Simulation summary

Al2O3: α-Al2O3 with 1 F and 2 O added, in charge state −1, structure 56622f | PBEsol | energy referenced to the starting point: -0.67 eV
Si: silicon with 3 Si and 1 H added, in charge state +1, structure f4a220 | PBEsol | energy referenced to the starting point: -0.72 eV
HfO2: polar orthorhombic HfO2 with 1 H added, in charge state +1, structure 340821 | r²SCAN | energy referenced to the starting point: -0.81 eV
SiC: 4H-SiC with 2 Al, 1 C and 1 N added, and 2 Si removed, in charge state −2, structure 42d2e0 | PBEsol | energy referenced to the starting point: -0.77 eV
InP: InP with 1 Si and 2 H added, and 2 In removed, structure fc014e | r²SCAN | energy referenced to the starting point: -1.66 eV
TiN: the TiN(001) surface with 1 N, 1 Si and 1 Ti added, structure 5eaa61 | PBEsol | energy referenced to the starting point: -3.58 eV
SiO2: α-quartz with 1 C and 2 H added, in charge state +2, structure 78e19b | PBEsol | energy referenced to the starting point: -3.92 eV
GaAs: GaAs with 1 B and 2 H added, and 1 Ga removed, in charge state −2, structure 3e314a | r²SCAN | energy referenced to the starting point: -0.60 eV
ZrO2: monoclinic ZrO2 with 1 Nb added, and 1 O and 1 Zr removed, in charge state +1, structure f4568c | PBEsol | energy referenced to the starting point: 0.00 eV
GaN: the GaN(10−10) surface with 2 O and 1 H added, and 1 N removed, structure 45a5d5 | PBEsol | energy referenced to the starting point: -0.25 eV
AlN: AlN with 1 C, 1 Si and 2 H added, and 1 Al and 1 N removed, structure cc6be1 | PBEsol | energy referenced to the starting point: -1.03 eV
Ge: germanium with 2 O added and 1 Ge removed, in charge state −2, structure bb4e51 | r²SCAN | energy referenced to the starting point: -0.41 eV